orthorhombic Hg₄MnSe₂Te₃ (space group #44) by HSE06 (remark: not the ground state) → ΔH_f -0.37 eV per atom
tetragonal HfVTi₂N₄ (space group #139) by HSE06 (remark: not the ground state; doubtful: it includes the strain energy of another functional's geometry) → ΔH_f -1.57 eV per atom
tetragonal Ag₂CuRu (space group #119) by MS-PBEl (remark: doubtful: it includes the strain energy of another functional's geometry) → ΔH_f 0.52 eV per atom
tetragonal AgAlSiO₄ (space group #82) by SCAN → ΔH_f -2.58 eV per atom
rhombohedral Ba₂AgSi (space group #160) by MS-B86bl → ΔH_f -0.32 eV per atom
Ca4As2HI (space group R-3m) by LDA (remark: doubtful: it includes the strain energy of another functional's geometry) → ΔH_f -1.24 eV per atom
triclinic Ga₆N₂P₂SbAs (space group #1) by HSE06 → ΔH_f -0.25 eV per atom
orthorhombic ZrVNiSi₃ (space group #38) by r2SCAN+rVV10 (remark: doubtful: it includes the strain energy of another functional's geometry) → ΔH_f -0.49 eV per atom
monoclinic K₂ThPbSeS₃ (space group #6) by LAK (remark: doubtful: it includes the strain energy of another functional's geometry) → ΔH_f -1.70 eV per atom
rhombohedral Sn₃SiGe (space group #160) by PBEsol → ΔH_f 0.09 eV per atom
tetragonal AgMn₂TlTe₄ (space group #121) by r2SCAN → ΔH_f -0.38 eV per atom
tetragonal TaPt₈ (space group #139) by r2SCAN-L → ΔH_f -0.40 eV per atom
hexagonal Ti₂Sn (space group #189) by LDA → ΔH_f -0.24 eV per atom
triclinic Zn₃CdSb₈ (space group #1) by r2SCAN → ΔH_f -0.07 eV per atom
monoclinic PbSn₂Te₂Se (space group #5) by r2SCAN → ΔH_f -0.38 eV per atom
Sc3GeTe2 (space group P-3m1) by rMS-RPBEl → ΔH_f -1.09 eV per atom
YCuAl2 (space group Cmcm) by r2SCAN → ΔH_f -0.50 eV per atom
orthorhombic NbPt₂ (space group #71) by r2SCAN → ΔH_f -0.78 eV per atom
SrMgCu2Si2 (space group P-3m1) by HSE06 → ΔH_f -0.27 eV per atom
ScFeB2O6 (space group R-3) by PBEsol (remark: not the ground state) → ΔH_f -2.43 eV per atom
tetragonal B₇PSb₆ (space group #119) by HSE06 (remark: doubtful: it includes the strain energy of another functional's geometry) → ΔH_f 0.26 eV per atom
orthorhombic Ga₂AlIn₄P₇ (space group #44) by r2SCAN → ΔH_f -0.46 eV per atom
PrAuSn (space group P63mc) by PET-OMat-S (machine-learned potential) → ΔH_f -0.85 eV per atom
Co3AsTe4 (space group I-42m) by PBEsol → ΔH_f 0.18 eV per atom
trigonal Mg₄Zn₄S₅Se₃ (space group #156) by SCAN+rVV10 (remark: doubtful: it includes the strain energy of another functional's geometry) → ΔH_f -1.21 eV per atom
tetragonal Al₄SbPBi₂ (space group #82) by MACE-MPA-0 (machine-learned potential) → ΔH_f -0.12 eV per atom
monoclinic Zn₄TaNbN₆ (space group #8) by rev-vdW-DF2 → ΔH_f -0.56 eV per atom
cubic MgTiZnPt (space group #216) by HSE06 (remark: doubtful: it includes the strain energy of another functional's geometry) → ΔH_f -0.64 eV per atom
orthorhombic Ca₂PdO₄ (space group #65) by PBEsol → ΔH_f -2.03 eV per atom
trigonal Al₆As₅N (space group #157) by r2SCAN → ΔH_f -0.68 eV per atom
Mg2CdZn2Te5 (space group R3m) by MS0 → ΔH_f -0.64 eV per atom
rhombohedral Zr₂W₂C₃ (space group #166) by r2SCAN → ΔH_f -0.60 eV per atom